Computed values

DFT (PBE) run on Mn1 Nb1 P1 (Pnma) finished: net magnetization = 0.35 μB/atom